DFT results

[r2SCAN+rVV10] Si(110) surface with each topmost Si atom bonded to one H atom, etch step (*Si)(*SiH)2SiF + F2(g) → (*Si)(*SiH)SiF2 + *SiHF (F2 breaking the Si-Si chain bond), 1.25 nm² cell (remark: the molecule's second half may instead land elsewhere or escape): zero-point term in the energy of reaction, referenced to the separated reactants = 0.10 eV